Computed values

Formula, Symmetry, Case, Theory, Energy relative to the unstrained cell [meV/atom], "Uniaxial stress, positive in tension [GPa]"
AgCo₄Cu₃, "I4/mmm, #139", uniaxial [001] strain of +2.4%, EAM (force field), 1.395, 1.590